Calculations on a TaNiGa(110) slab (space group I4mm, No. 107) (12.1-Å-thick slab) with HSE06 hybrid DFT (remark: doubtful: it includes the strain energy of another functional's geometry) yield a surface energy of 2.02 J/m2.
Calculations on SrIr2Zn (space group R-3m, No. 166) with DFT (PBEsol) yield a lattice constant a of 4.396 Å and a lattice constant c of 16.06 Å.
With DFT (PBEsol), we obtain for a neutral Ca vacancy (VCa) in CaLa2SnO (space group P4/mmm, No. 123) (30-atom supercell, referenced to the pure elements) a formation energy of 0.38 eV.
With HLE16, we obtain for Si substituting for O (site 2 of 5) in beta-MgMoO4 (space group C2/m) (1 in 32) a net spin moment of the cell of 2 μB and a largest spin moment on one atom of 0.963 μB.
Calculations on PdPt7Sn (space group Imm2, No. 44) with r2SCAN meta-GGA yield a volume of 15.7 Å³/atom.
With vdW-DF-cx, we obtain for a MnPt4Ni5(101) slab (space group P4/m, No. 83) (9.2-Å-thick slab) (remark: doubtful: it includes the strain energy of another functional's geometry) a surface energy of 2.97 J/m2.
With r2SCAN meta-GGA, we obtain for Cs2SnBrI3 (space group Immm) an electron effective mass of 0.16 m_e.
Calculations on an AcCuF6(11-20) slab (space group R-3m, No. 166) (3.6-Å-thick slab) with SevenNet-0 (machine-learned potential) yield a surface energy of 0.38 J/m2.
Calculations on an alpha-TeVO4(001) slab (12.1-Å-thick slab) with HSE06 hybrid DFT yield a theoretical band gap of 2.78 eV.
With BLYP, we obtain for a Mg4La5Al(110) slab (space group P4/mmm, No. 123) (5.5-Å-thick slab) a theoretical band gap of 0.00 eV.
With HISS+SOC, we obtain for a Mg2ZnSSe2(100) slab (space group Cmc21, No. 36) (6.2-Å-thick slab) a theoretical smallest direct gap of 3.913 eV.
Calculations on a Rb2PdF6(111) slab (space group Fm-3m, No. 225) (9.9-Å-thick slab) with HSE06 hybrid DFT yield a theoretical band gap of 4.82 eV.
With r²SCAN+SOC, we obtain for BaZnIn (space group C2/m) a density of states within about 0.4 eV of the Fermi level of 0.649 states/eV per atom.
Calculations on a neutral O vacancy (VO) (next to 2 Pt and 1 Ru) in RuPtO4 (space group P21/c, No. 14) (periodic cell with 24 atoms) with optB88-vdW yield a density of states within about 0.4 eV of the Fermi level of 0.530 states/eV per atom.
With PBEsol+U, we obtain for H substituting for O in Ni2GeO4 (space group Fd-3m) (1 in 16) a net spin moment of the cell of 15 μB and a largest spin moment on one atom of 1.791 μB.
Calculations on Hf6MoAl (space group I4/mmm) with DFT-LDA (remark: doubtful: it includes the strain energy of another functional's geometry) yield a formation energy of -0.09 eV/atom.
Calculations on a neutral Al-on-Ga antisite (AlGa) in a sheet of GaAlSe3 (periodic cell with 30 atoms) with HSE03 (remark: doubtful) yield an electron affinity of 4.34 eV.
With r2SCAN meta-GGA, we obtain for N-phase sodium niobate a theoretical widest gap near the Fermi level of 3.326 eV and a theoretical gap between filled and empty levels of 3.326 eV. In the lab, NaNbO3 (Pbcm) shows a band gap of 3.28 eV (approximate).
With DFT (PBEsol), we obtain for Ta3W2Ru (space group P4/mmm, No. 123) an elastic constant C33 of 439.1 GPa, an elastic constant C44 of 88.17 GPa, a Poisson's ratio (Hill average) of 0.335, a longitudinal speed of sound in a polycrystal of 4.822 km/s, a transverse speed of sound in a polycrystal of 2.402 km/s and an elastic Debye temperature of 317.1 K.
With DFT-LDA, we obtain for MgVO3 (space group Cmcm, No. 63) (remark: doubtful: it includes the strain energy of another functional's geometry) a formation energy of -2.69 eV/atom.
With optPBE-vdW, we obtain for a La5Au(110) slab (space group P4/mmm, No. 123) (10.5-Å-thick slab) a work function of 3.11 eV.
Calculations on As substituting for P in FrNa2P (space group Pmmn) (1 in 8) with r²SCAN+rVV10 yield a theoretical widest gap near the Fermi level of 0.359 eV and a theoretical gap between filled and empty levels of 0.359 eV.
Calculations on Cr-site Nb (NbCr) in MgCoCrS4 (space group Imma, No. 74) (site fraction 1/4) with r²SCAN+rVV10 (remark: doubtful: the moment doesn't fit the electron count, so bands are partly filled on this k-mesh) yield a net spin moment of the cell of 10.78 μB and a largest spin moment on one atom of 2.857 μB.
Calculations on a neutral Hf vacancy (VHf) (14-fold site) in Hf3InN (space group Cmcm, No. 63) (30-atom supercell, referenced to the pure elements) with PET-OMAD-S (machine-learned potential) yield a formation energy of 2.64 eV.
With HSEsol, we obtain for a neutral Pt-on-Ti antisite (PtTi) (15-fold site) in Ti5Pt3 (space group P63/mcm, No. 193) (periodic cell with 32 atoms) a density of states within about 0.4 eV of the Fermi level of 0.647 states/eV per atom.
With r2SCAN meta-GGA, we obtain for a MgLa2O4(110) slab (space group Cmce, No. 64) (10.0-Å-thick slab) an electron affinity of 1.26 eV.
Calculations on a RbMnVCl6(11-20) slab (space group P312, No. 149) (12.6-Å-thick slab) with DFT-LDA yield a magnetic moment of 0.78 μB/atom.
With r2SCAN meta-GGA, we obtain for Ti2V2Cu (space group Fmmm) a lattice constant a of 4.304 Å, a lattice constant b of 4.308 Å, a lattice constant c of 15.47 Å, a density of 6.045 g/cm³, a mean distance to the nearest neighbour of 2.623 Å and a mean distance from Cu to its 8 nearest neighbours of 2.680 Å.
With r²SCAN+rVV10, we obtain for the (0001) surface of Sc4Ir2Rh (space group R-3m) (14.6 Å film) a work function of 2.93 eV.
Calculations on a neutral O vacancy (VO) in Hg5O4Br2 (space group Ibam, No. 72) (44-atom supercell, referenced to the pure elements) with BLYP+D3(BJ) (remark: doubtful: it includes the strain energy of another functional's geometry) yield a formation energy of 1.64 eV.
Calculations on BaCaMo2O8 (space group I-4, No. 82) with DFT (PBEsol) yield a volume of 14.6 Å³/atom.
Calculations on a CoPt5Ni4(110) slab (space group P4/mmm, No. 123) (7.6-Å-thick slab) with r2SCAN meta-GGA (remark: doubtful) yield a surface energy of 2.25 J/m2.